Relaxed structures from a DFT study of interstitial C near the interface of amorphous HfO2 on amorphous InGaZn4O7

They can include metastable forms and reference structures, such as a clean host or a free molecule. Learned potentials proposed many of the starting structures, and made any amorphous part.

A periodic cell (CGa11Hf40In11O157Zn44, charge +3, net moment 1 μB), relaxed in r2SCAN:
264
Lattice="11 0 0 0 11 0 0 0 26.5684" pbc="T T T"
O 4.293 8.723 0.311
O 0.148 7.297 0.615
O 3.004 6.512 0.682
In 1.364 2.561 0.828
O 9.595 9.535 0.84
Zn 2.185 8.309 0.901
Zn 10.954 10.901 0.928
O 6.691 9.019 1.009
Zn 7.279 7.154 1.11
O 1.741 10.103 1.142
O 6.132 5.592 1.292
O 1.32 4.526 1.427
O 5.166 0.143 1.454
Zn 5.763 2.007 1.456
In 7.875 10.623 1.571
Zn 3.251 0.086 1.887
O 10.713 1.628 1.939
Zn 4.269 5.562 1.915
Zn 5.069 9.161 2.113
O 7.614 1.637 2.188
Zn 10.1 8.064 2.225
O 2.494 1.778 2.429
O 5.07 3.549 2.489
O 8.839 4.198 2.65
Ga 9.178 2.423 2.725
Zn 6.843 4.436 2.698
O 8.391 7.247 2.778
Zn 1.257 5.117 3.198
O 4.869 7.587 3.336
O 3.243 5.397 3.617
Zn 0.796 1.627 3.688
O 0.052 6.506 3.748
O 4.142 10.287 3.736
O 7.554 10.268 3.7
In 3.532 3.094 3.757
O 10.457 9.278 3.784
In 9.038 5.696 4.149
Zn 7.548 8.353 4.231
Zn 5.853 0.165 4.254
O 9.793 1.772 4.415
O 1.524 3.43 4.368
C 5.591 7.722 4.363
Zn 9.389 10.768 4.463
O 7.041 4.844 4.624
O 2.228 8.252 4.562
Ga 0.369 8.041 4.765
O 4.97 2 4.924
Ga 3.201 6.695 4.912
O 1.583 0.341 5.015
Ga 2.877 9.968 5.032
Zn 6.288 3.314 5.45
O 5.01 7.291 5.484
O 8.254 7.145 5.696
Zn 0.93 4.523 5.895
O 9.983 4.871 5.901
Zn 9.527 2.939 6.036
Zn 6.707 5.973 6.272
O 9.058 10.609 6.327
O 6.065 10.875 6.277
O 2.33 5.897 6.379
Ga 1.275 1.26 6.583
O 0.122 7.901 6.588
Zn 4.684 1.267 6.726
O 7.709 2.444 6.736
O 3.446 9.599 6.784
O 0.405 2.838 6.916
O 5.383 4.532 6.892
Ga 7.677 0.546 6.997
Zn 5.368 9.186 6.977
In 9.5 6.567 7.334
Zn 10.245 9.554 7.388
O 2.913 1.186 7.453
Zn 3.729 5.128 7.644
O 0.484 0.073 7.77
Zn 1.741 7.351 7.843
O 7.705 5.463 8.035
O 6.324 8.242 8.311
In 6.634 3.587 8.436
Ga 2.616 10.415 8.417
O 5.28 1.985 8.463
Zn 0.652 3.832 8.679
O 10.896 5.656 8.689
O 7.629 0.238 8.789
O 9.425 8.362 8.769
O 2.605 4.077 8.939
O 3.474 6.788 8.858
O 1.587 8.935 8.954
Zn 3.349 2.284 9.202
Ga 0.3 0.893 9.442
Zn 4.581 8.285 9.479
O 4.205 10.194 9.536
In 6.755 6.412 9.64
Zn 5.713 0.532 9.676
O 10.703 2.56 9.777
In 7.722 9.321 9.823
O 2.084 0.717 9.884
O 5.362 4.856 10.022
O 10.109 10.869 10.349
O 7.405 3.102 10.424
Ga 10.346 5.904 10.433
In 10.98 8.939 10.357
Zn 8.268 1.318 10.453
In 3.314 5.446 10.517
O 8.492 6.112 10.849
O 6.076 7.988 10.833
O 4.138 2.062 11.018
O 0.559 7.091 11.118
O 6.912 10.958 11.129
Zn 5.616 3.323 11.384
O 8.975 8.872 11.525
In 3.331 10.939 11.515
Zn 8.469 4.259 11.627
Zn 10.817 2.607 11.748
O 10.463 4.527 11.677
O 1.563 9.777 11.957
O 2.308 4.561 12.127
O 3.73 6.902 12.075
Zn 2.083 7.943 12.197
O 9.124 1.596 12.287
Zn 9.452 10.632 12.258
Zn 2.801 2.623 12.406
Zn 8.334 7.363 12.526
Ga 5.192 7.941 12.566
O 4.714 9.721 12.585
O 1.047 1.809 12.978
Zn 6.364 10.798 12.962
Zn 0.567 5.465 13.058
O 5.159 4.023 13.166
O 3.76 0.953 13.43
O 6.58 7.043 13.41
O 8.203 4.117 13.552
Zn 3.49 5.092 13.664
Zn 1.065 10.867 13.702
O 6.565 1.632 13.773
Ga 8.296 2.281 13.844
O 9.586 6.646 13.845
O 1.386 7.138 13.817
O 10.209 10.006 13.939
Zn 6.5 5.099 13.973
Zn 10.719 8.138 14.315
O 7.136 9.613 14.33
O 2.975 3.193 14.421
O 10.947 4.263 14.616
Zn 4.111 10.285 14.599
Hf 4.834 2.247 14.685
O 4.537 8.204 14.74
O 2.229 9.773 14.895
Hf 1.146 2.689 14.973
O 9.325 1.54 15.176
Hf 9.299 5.256 15.309
Hf 2.603 7.758 15.412
Hf 8.713 10.349 15.381
O 3.106 5.788 15.451
Hf 6.533 7.86 15.536
O 0.975 0.871 15.648
O 7.293 5.918 15.608
O 4.765 0.693 16.015
O 5.126 3.79 16.034
O 0.599 8.156 16.146
O 8.575 8.369 16.09
O 8.213 3.77 16.222
O 7.503 0.509 16.512
O 1.84 3.341 16.808
O 10.164 10.172 16.84
Hf 1.339 10.289 16.887
O 5.395 6.573 17.021
O 5.917 9.103 17.03
Hf 3.409 4.654 17.114
O 9.886 5.979 17.105
Hf 8.719 2.084 17.189
O 2.913 8.77 17.192
Hf 6.614 4.74 17.372
Hf 10.153 7.961 17.537
Hf 5.839 0.079 17.661
O 2.02 0.684 18.115
O 10.23 3.397 18.137
O 10.217 0.94 18.195
Hf 4.486 7.929 18.198
O 7.262 2.883 18.328
O 2.979 6.239 18.326
Hf 1.002 2.313 18.491
O 4.904 4.288 18.501
O 7.718 5.833 18.727
O 0.391 9.335 18.672
O 8.748 8.627 18.902
O 7.512 0.283 18.974
O 4.713 9.893 18.959
O 5.107 1.511 19.205
O 2.333 3.811 19.218
Hf 9.57 5.102 19.197
O 0.237 6.788 19.269
Hf 9.334 10.546 19.571
O 5.647 7.439 19.85
Hf 4.204 3.253 20.09
Hf 1.857 5.691 20.07
Hf 7.216 2.004 20.29
Hf 7.668 7.693 20.316
O 8.635 3.681 20.406
Hf 1.097 8.81 20.427
O 0.648 2.003 20.488
Hf 4.355 10.995 20.542
O 2.757 7.584 20.614
O 2.399 10.33 20.594
O 9.022 1.165 20.739
O 10.963 4.677 20.753
O 8.991 6.402 20.945
O 5.913 3.432 21.096
O 10.878 10.365 21.065
O 3.34 1.688 21.189
O 3.585 5.037 21.184
O 8.388 9.513 21.257
O 6.184 0.514 21.403
Hf 10.03 2.761 21.54
Hf 4.692 7.408 21.679
Hf 1.583 0.746 21.843
O 4.693 9.472 21.889
O 10.95 7.999 22.105
O 6.713 8.036 22.203
O 1.416 5.984 22.337
Hf 10.246 5.9 22.457
O 7.862 2.526 22.642
O 5.756 5.912 22.649
Hf 6.528 10.09 22.742
O 10.83 1.198 22.925
Hf 6.568 4.091 22.939
Hf 9.889 9.885 22.861
O 1.775 3.319 22.96
O 1.621 9.749 23.049
Hf 2.996 4.746 23.14
O 10.309 3.955 23.195
O 3.579 7.35 23.381
O 8.297 5.523 23.452
Hf 1.545 7.739 23.503
O 8.27 10.906 23.513
O 4.648 3.516 23.606
O 2.326 1.042 23.8
O 8.82 8.32 23.843
Hf 7.129 7.095 24.099
O 5.7 0.564 24.2
Hf 0.534 2.53 24.449
Hf 7.775 1.538 24.611
O 10.987 6.751 24.557
O 5.878 8.823 24.583
Hf 4.01 1.971 24.833
O 10.774 9.715 24.776
O 7.184 3.6 24.933
Zn 9.132 4.18 24.896
O 2.537 5.76 24.884
O 9.534 2.14 25.092
Hf 1.807 10.505 25.053
O 5.621 6.143 25.264
O 2.177 8.458 25.337
Hf 4.018 7.27 25.483
O 2.384 2.983 25.591
O 10.969 4.159 25.737
Hf 9.837 8.152 25.689
O 3.65 0.115 25.773
O 0.749 0.99 25.994
O 8.194 7.033 25.953
Hf 5.539 10.277 26.017
O 7.3 0.346 26.225
Zn 5.951 4.442 26.227
O 5.104 2.669 26.332
Hf 1.108 5.679 26.342

A periodic cell (CGa11Hf40In11O157Zn44, charge +3, net moment 1 μB), relaxed in r2SCAN:
264
Lattice="11 0 0 0 11 0 0 0 26.5684" pbc="T T T"
O 4.252 8.748 0.339
O 0.144 7.312 0.609
O 2.997 6.517 0.675
In 1.277 2.613 0.811
O 9.557 9.527 0.842
Zn 2.163 8.308 0.889
Zn 10.876 10.929 0.871
O 1.668 10.109 0.969
Zn 7.25 7.176 1.127
O 6.632 9.031 1.054
O 6.127 5.593 1.286
O 1.287 4.561 1.428
Zn 3.208 0.203 1.466
O 5.152 0.172 1.455
Zn 5.777 2.024 1.461
In 7.851 10.613 1.593
O 10.682 1.623 1.928
Zn 4.268 5.58 1.923
O 7.603 1.628 2.206
Zn 10.099 8.069 2.229
Zn 4.994 9.221 2.177
O 2.474 1.763 2.348
O 5.076 3.553 2.491
Ga 9.165 2.417 2.746
O 8.836 4.192 2.653
Zn 6.842 4.454 2.701
O 8.395 7.246 2.774
Zn 1.264 5.113 3.211
O 4.899 7.521 3.32
O 3.238 5.377 3.611
Zn 0.81 1.586 3.657
In 3.529 3.043 3.719
O 0.056 6.508 3.743
O 7.586 10.262 3.72
O 10.491 9.283 3.776
O 4.262 10.2 3.817
In 9.049 5.694 4.149
Zn 7.55 8.345 4.23
Zn 5.893 0.166 4.29
O 1.534 3.395 4.345
C 5.609 7.692 4.349
O 9.81 1.762 4.418
O 2.25 8.243 4.542
Zn 9.413 10.756 4.472
O 7.048 4.85 4.626
Ga 0.393 8.039 4.759
O 4.979 1.997 4.922
Ga 3.223 6.683 4.897
O 1.632 0.339 4.997
Ga 2.92 9.953 5.023
Zn 6.286 3.322 5.445
O 5.023 7.289 5.481
O 8.275 7.143 5.696
Zn 0.956 4.504 5.881
O 10.007 4.863 5.892
Zn 9.545 2.934 6.036
Zn 6.72 5.978 6.274
O 9.081 10.614 6.337
O 6.085 10.88 6.309
O 2.345 5.892 6.366
Ga 1.302 1.252 6.566
O 0.148 7.901 6.584
Zn 4.704 1.276 6.73
O 7.724 2.448 6.735
O 3.441 9.569 6.795
O 0.43 2.828 6.907
O 5.394 4.531 6.893
Ga 7.7 0.552 7.007
Zn 5.372 9.179 6.965
In 9.521 6.561 7.33
Zn 10.265 9.548 7.387
O 2.934 1.179 7.451
Zn 3.737 5.124 7.637
O 0.51 0.068 7.76
Zn 1.791 7.387 7.806
O 7.715 5.466 8.032
O 6.337 8.246 8.309
In 6.648 3.589 8.434
Ga 2.626 10.415 8.416
O 5.293 1.99 8.471
Zn 0.658 3.824 8.672
O 10.879 5.63 8.693
O 7.652 0.246 8.799
O 3.491 6.79 8.846
O 9.44 8.358 8.765
O 2.612 4.077 8.934
O 1.603 8.934 8.961
Zn 3.358 2.284 9.201
Ga 0.31 0.887 9.432
Zn 4.593 8.29 9.471
O 4.215 10.197 9.54
In 6.761 6.413 9.635
Zn 5.723 0.531 9.674
O 10.707 2.552 9.771
In 7.734 9.321 9.817
O 2.092 0.72 9.882
O 5.365 4.861 10.022
O 10.126 10.86 10.346
O 7.408 3.106 10.427
Ga 10.345 5.895 10.434
In 10.989 8.929 10.352
Zn 8.272 1.322 10.454
In 3.314 5.451 10.509
O 6.082 7.988 10.83
O 8.492 6.112 10.852
O 4.139 2.066 11.021
O 0.563 7.081 11.119
O 6.917 10.955 11.13
Zn 5.615 3.329 11.38
O 8.98 8.869 11.522
In 3.335 10.94 11.513
Zn 8.469 4.26 11.63
Zn 10.821 2.602 11.741
O 10.463 4.521 11.681
O 1.569 9.777 11.959
O 2.309 4.564 12.123
O 3.732 6.9 12.075
Zn 2.086 7.942 12.195
O 9.127 1.593 12.284
Zn 9.46 10.629 12.25
Zn 2.8 2.626 12.403
Zn 8.332 7.363 12.523
Ga 5.195 7.941 12.555
O 4.714 9.718 12.586
O 1.046 1.81 12.98
Zn 6.364 10.796 12.959
Zn 0.57 5.464 13.054
O 5.16 4.023 13.166
O 3.758 0.951 13.432
O 6.577 7.045 13.41
O 8.204 4.117 13.555
Zn 3.492 5.094 13.659
Zn 1.067 10.867 13.699
O 6.565 1.629 13.772
Ga 8.295 2.28 13.836
O 9.582 6.647 13.846
O 1.384 7.139 13.816
O 10.209 10.008 13.938
Zn 6.499 5.1 13.971
Zn 10.717 8.14 14.31
O 7.131 9.612 14.332
O 2.975 3.196 14.42
O 10.948 4.266 14.619
Zn 4.11 10.284 14.598
Hf 4.833 2.246 14.681
O 4.532 8.206 14.747
O 2.225 9.778 14.9
Hf 1.147 2.692 14.973
O 9.319 1.539 15.173
Hf 9.297 5.257 15.308
O 3.102 5.789 15.449
Hf 2.599 7.759 15.411
Hf 8.709 10.35 15.377
Hf 6.529 7.86 15.533
O 7.29 5.918 15.607
O 0.969 0.877 15.655
O 4.766 0.694 16.014
O 5.122 3.789 16.033
O 0.594 8.157 16.144
O 8.571 8.369 16.089
O 8.212 3.772 16.224
O 7.505 0.504 16.52
O 1.841 3.342 16.812
O 10.159 10.174 16.837
Hf 1.333 10.29 16.886
O 5.387 6.567 17.021
O 5.913 9.099 17.032
Hf 3.408 4.656 17.112
O 9.883 5.979 17.107
Hf 8.718 2.086 17.183
O 2.905 8.765 17.194
Hf 6.609 4.736 17.369
Hf 10.143 7.963 17.532
Hf 5.835 0.076 17.662
O 2.015 0.681 18.12
O 10.225 3.396 18.139
O 10.209 0.938 18.196
Hf 4.483 7.928 18.195
O 7.256 2.87 18.324
O 2.976 6.236 18.332
Hf 0.997 2.311 18.493
O 4.898 4.282 18.502
O 7.71 5.823 18.723
O 0.378 9.337 18.671
O 8.739 8.621 18.901
O 7.496 0.267 18.986
O 4.699 9.892 18.955
O 5.1 1.508 19.208
O 2.323 3.808 19.228
Hf 9.559 5.1 19.196
O 0.233 6.793 19.278
Hf 9.326 10.542 19.569
O 5.646 7.448 19.851
Hf 4.197 3.25 20.091
Hf 1.849 5.689 20.071
Hf 7.204 1.997 20.287
Hf 7.662 7.704 20.327
O 8.621 3.676 20.405
Hf 1.08 8.803 20.423
O 0.638 1.998 20.49
Hf 4.339 10.992 20.538
O 2.742 7.582 20.625
O 2.386 10.323 20.602
O 9.01 1.16 20.74
O 10.949 4.675 20.753
O 8.973 6.397 20.95
O 5.904 3.423 21.1
O 10.867 10.362 21.065
O 3.328 1.684 21.186
O 3.585 5.043 21.185
O 8.393 9.503 21.255
O 6.166 0.512 21.411
Hf 10.019 2.757 21.535
Hf 4.684 7.402 21.674
Hf 1.574 0.739 21.848
O 4.67 9.471 21.891
O 10.938 7.988 22.101
O 6.696 8.052 22.219
O 1.406 5.972 22.335
Hf 10.235 5.9 22.455
O 7.853 2.52 22.648
O 5.766 5.912 22.638
Hf 6.485 10.101 22.763
O 10.822 1.201 22.926
Hf 6.563 4.086 22.94
Hf 9.874 9.879 22.858
O 1.784 3.311 22.956
Hf 2.994 4.75 23.14
O 1.571 9.747 23.056
O 10.305 3.952 23.194
O 3.578 7.341 23.374
O 8.294 5.52 23.469
Hf 1.545 7.731 23.491
O 8.246 10.899 23.514
O 4.643 3.521 23.609
O 2.33 1.02 23.81
O 8.815 8.312 23.842
Hf 7.116 7.093 24.1
O 5.664 0.54 24.219
Hf 0.525 2.541 24.434
Hf 7.766 1.535 24.616
O 10.983 6.756 24.558
O 5.831 8.802 24.616
Hf 3.985 1.99 24.839
O 10.738 9.739 24.8
O 7.17 3.594 24.934
Zn 9.12 4.179 24.897
O 2.532 5.771 24.877
O 9.517 2.147 25.09
Hf 1.757 10.5 25.069
O 5.604 6.136 25.257
O 2.179 8.458 25.313
Hf 4.02 7.292 25.484
O 2.369 2.999 25.589
O 10.96 4.16 25.744
Hf 9.818 8.153 25.693
O 3.614 0.158 25.848
O 0.715 1.028 25.974
O 8.165 7.058 25.963
Hf 5.529 10.275 26.042
O 7.296 0.332 26.23
Zn 5.939 4.443 26.228
O 5.096 2.669 26.334
Hf 1.103 5.697 26.332

A periodic cell (CGa11Hf40In11O157Zn44, charge +3, net moment 1 μB), relaxed in r2SCAN:
264
Lattice="11 0 0 0 11 0 0 0 26.5684" pbc="T T T"
O 4.383 8.765 0.081
O 0.14 7.296 0.625
O 2.982 6.576 0.699
In 1.319 2.626 0.797
O 6.75 9.1 0.807
Zn 2.025 8.272 0.881
O 9.599 9.532 0.862
Zn 10.907 10.939 0.861
O 1.706 10.098 0.99
Zn 7.268 7.181 1.063
O 6.091 5.645 1.303
Zn 3.244 0.228 1.438
O 1.302 4.572 1.415
Zn 5.785 1.969 1.483
In 7.908 10.643 1.557
O 10.697 1.641 1.916
Zn 5.11 9.174 1.853
Zn 4.302 5.815 2.038
O 5.085 0.149 2.143
O 7.618 1.621 2.244
Zn 10.069 8.035 2.215
O 2.474 1.769 2.349
O 5.119 3.521 2.537
O 8.813 4.206 2.616
Ga 9.18 2.441 2.724
Zn 6.815 4.462 2.688
O 8.338 7.249 2.754
O 4.996 7.761 3.146
Zn 1.257 5.148 3.189
Zn 0.825 1.618 3.65
O 3.228 5.472 3.643
In 3.526 3.087 3.696
O 10.991 6.497 3.723
O 7.58 10.267 3.672
O 10.312 9.222 3.842
Zn 5.855 0.229 4.119
In 8.982 5.676 4.133
O 1.529 3.43 4.321
C 5.063 8.322 4.334
Zn 7.826 8.47 4.261
O 9.831 1.796 4.409
O 4.529 9.58 4.42
Zn 9.389 10.841 4.484
O 7.018 4.822 4.622
O 2.134 8.222 4.596
Ga 0.279 8 4.793
O 4.91 1.954 4.901
O 1.673 0.328 5
Ga 3.116 6.659 5.036
Ga 2.779 9.844 5.251
Zn 6.223 3.296 5.426
O 4.824 7.502 5.41
O 8.137 7.169 5.645
Zn 0.878 4.491 5.87
O 9.932 4.886 5.894
Zn 9.488 2.944 6.052
Zn 6.585 6.014 6.19
O 9.027 10.614 6.333
O 6.049 10.898 6.251
O 2.233 5.842 6.439
Ga 1.284 1.263 6.58
O 0.026 7.879 6.603
Zn 4.66 1.246 6.725
O 7.675 2.452 6.713
O 5.319 4.57 6.843
O 0.38 2.833 6.89
Zn 5.34 9.21 6.95
Ga 7.633 0.55 6.999
O 3.36 9.558 6.961
In 9.413 6.577 7.334
Zn 10.202 9.558 7.43
O 2.897 1.192 7.467
O 0.456 0.081 7.745
Zn 3.689 5.125 7.681
O 7.649 5.485 7.986
Zn 1.566 7.238 8.014
O 6.249 8.226 8.289
O 5.259 2.001 8.447
In 6.597 3.609 8.41
Ga 2.546 10.388 8.506
Zn 0.639 3.841 8.674
O 10.924 5.709 8.663
O 7.573 0.237 8.786
O 9.34 8.349 8.759
O 3.395 6.778 8.884
O 2.579 4.064 8.96
O 1.455 8.927 8.98
Zn 3.321 2.27 9.201
Ga 0.252 0.9 9.423
Zn 4.537 8.272 9.476
In 6.743 6.422 9.633
O 4.158 10.187 9.595
Zn 5.662 0.559 9.701
O 10.669 2.575 9.75
In 7.655 9.328 9.824
O 2.03 0.716 9.895
O 5.349 4.855 9.984
O 10.043 10.89 10.32
Zn 8.242 1.324 10.443
O 7.39 3.111 10.395
Ga 10.337 5.905 10.424
In 10.909 8.953 10.419
In 3.311 5.432 10.539
O 8.485 6.099 10.826
O 6.066 7.999 10.82
O 4.138 2.04 11.002
O 0.531 7.093 11.12
O 6.887 10.977 11.135
Zn 5.612 3.316 11.369
O 8.936 8.874 11.507
In 3.313 10.93 11.543
Zn 8.467 4.244 11.618
Zn 10.809 2.598 11.737
O 10.466 4.52 11.651
O 1.543 9.773 11.95
O 3.736 6.923 12.028
O 2.313 4.548 12.137
Zn 2.086 7.944 12.168
O 9.107 1.61 12.284
Zn 9.384 10.647 12.251
Zn 2.803 2.609 12.408
Zn 8.346 7.361 12.536
Ga 5.188 7.943 12.577
O 4.716 9.722 12.593
O 1.045 1.807 12.958
Zn 6.368 10.791 12.98
O 5.157 4.007 13.149
Zn 0.552 5.453 13.054
O 3.761 0.943 13.434
O 6.584 7.016 13.379
O 8.215 4.11 13.539
Zn 3.486 5.055 13.683
Zn 1.04 10.858 13.701
O 6.577 1.628 13.792
O 9.604 6.643 13.845
O 1.424 7.104 13.777
Ga 8.311 2.282 13.871
Zn 6.51 5.079 13.944
O 10.21 9.968 13.863
Zn 10.775 8.121 14.315
O 7.172 9.582 14.287
O 2.981 3.174 14.42
O 10.951 4.26 14.613
Zn 4.095 10.255 14.6
Hf 4.84 2.225 14.689
O 4.545 8.179 14.707
O 2.211 9.724 14.874
Hf 1.147 2.68 14.974
O 9.365 1.532 15.18
Hf 9.31 5.253 15.326
Hf 2.601 7.709 15.405
Hf 8.763 10.323 15.364
O 3.123 5.748 15.465
Hf 6.538 7.839 15.504
O 1.007 0.849 15.607
O 7.292 5.887 15.58
O 4.78 0.67 16.012
O 5.137 3.767 16.043
O 0.667 7.955 16.148
O 8.505 8.331 16.087
O 8.231 3.754 16.217
O 7.548 0.484 16.51
O 10.262 10.006 16.626
O 1.85 3.299 16.805
Hf 1.336 10.266 16.858
O 5.426 6.566 17.005
O 5.916 9.101 16.997
Hf 3.407 4.617 17.132
O 9.842 6.019 17.117
Hf 8.764 2.058 17.216
O 2.925 8.761 17.182
Hf 6.625 4.72 17.345
Hf 10.114 8.035 17.442
Hf 5.876 0.069 17.644
O 1.993 0.663 18.097
O 10.288 3.508 18.076
Hf 4.511 7.933 18.156
O 10.205 1.031 18.284
O 7.293 2.902 18.331
O 3.007 6.227 18.335
Hf 0.956 2.279 18.493
O 4.927 4.279 18.497
O 0.347 9.384 18.65
O 7.72 5.861 18.753
O 8.761 8.673 18.898
O 7.557 0.325 18.968
O 4.764 9.877 18.961
O 5.123 1.494 19.189
O 2.362 3.795 19.198
Hf 9.624 5.109 19.155
O 0.318 6.826 19.32
Hf 9.405 10.607 19.551
O 5.613 7.379 19.821
Hf 4.219 3.218 20.063
Hf 1.894 5.679 20.052
Hf 7.671 7.586 20.177
Hf 7.254 2.013 20.28
O 8.685 3.66 20.394
Hf 1.089 8.776 20.374
O 0.685 1.98 20.513
Hf 4.397 10.972 20.547
O 10.995 4.667 20.733
O 2.751 7.552 20.693
O 2.443 10.288 20.658
O 9.026 1.141 20.835
O 9.035 6.394 20.909
O 5.926 3.429 21.091
O 10.92 10.351 21.054
O 3.385 1.667 21.192
O 3.576 4.964 21.225
O 8.425 9.536 21.286
O 6.226 0.521 21.384
Hf 10.072 2.747 21.522
Hf 4.718 7.391 21.672
O 4.816 9.431 21.849
Hf 1.643 0.743 21.874
O 6.802 7.92 22.08
O 10.99 7.969 22.076
O 1.421 5.917 22.378
Hf 10.257 5.893 22.415
Hf 6.765 9.986 22.529
O 7.852 2.541 22.678
O 5.743 5.912 22.707
O 1.739 3.142 22.892
Hf 6.531 4.084 22.934
Hf 9.985 9.913 22.87
O 10.868 1.137 22.975
Hf 2.915 4.615 23.124
O 1.501 9.749 23.102
O 10.321 3.938 23.193
O 8.322 5.508 23.421
O 3.619 7.431 23.415
Hf 1.581 7.716 23.461
O 4.628 3.515 23.63
O 8.309 10.892 23.566
O 2.5 0.906 23.837
O 8.897 8.3 23.806
Hf 7.176 7.082 24.051
O 5.669 0.69 24.237
O 6.132 8.941 24.379
Hf 0.475 2.528 24.455
Hf 7.75 1.559 24.568
O 0.02 6.762 24.565
Hf 4.044 1.975 24.872
O 7.138 3.626 24.948
Zn 9.092 4.193 24.878
O 2.54 5.713 24.865
O 10.751 9.789 24.869
O 9.501 2.155 25.119
Hf 1.794 10.478 25.098
O 5.665 6.224 25.284
O 2.137 8.428 25.329
O 2.335 3.018 25.523
Hf 3.971 7.198 25.475
O 10.923 4.175 25.746
Hf 9.85 8.153 25.66
Hf 5.646 10.243 25.788
O 8.218 7.026 25.932
O 3.718 0.187 26.001
O 0.759 1.026 25.986
O 7.197 0.476 26.295
Zn 5.918 4.47 26.254
Hf 1.087 5.681 26.301
O 5.048 2.71 26.435
